Simulation summary

compound  symmetry  system  functional  remark  result
Hf2ZnC  -  film with its surfaces parallel to the (10-10) planes, ~8 Å thick, indexed on the ordered crystal's axes  r2SCAN meta-GGA  -  density of states N(E) averaged over approximately EF ± 0.2 eV 0.646 states/eV per atom
Y4RhAl  F-43m  Ag substituting for Rh, 1 in 4  SCAN+rVV10  doubtful: it includes the strain energy of another functional's geometry  substitution energy 1.67 eV
HfFeB4  Cmmm  neutral V_B center (site 3 of 3), 24 atoms per supercell  r2SCAN+rVV10  -  density of states N(E) averaged over approximately EF ± 0.4 eV 0.327 states/eV per atom
PtPd3Bi8  R-3  -  HSE06 hybrid DFT  -  theoretical VBM–CBM gap 0.00 eV
Ti2ZrMoSe6S2  C2  -  rVV10  -  density of states N(E) averaged over approximately EF ± 0.4 eV 0.456 states/eV per atom; spin polarization near the Fermi level 23.01 %; maximum local spin moment 1.155 Bohr magnetons; alloy formation enthalpy from the C2/m parent compounds Ti2ZrMoSe8 and Ti2ZrMoS8 1.455 meV per atom
Ta2Ir2AlSb  I-42d  (110)-oriented surface, 10.7 Å thick  r2SCAN+D3(BJ)-ATM  -  theoretical VBM–CBM gap 0.00 eV
LaNiP  P63/mmc  Zn_Ni center, site fraction 1/12  r2SCAN meta-GGA  -  substitution energy 0.58 eV
Hf3Ti3GeSi2  P-62m  (10-10)-oriented surface, 18.1 Å thick  HSE06 hybrid DFT  doubtful: it includes the strain energy of another functional's geometry  E_surf 2.62 J m-2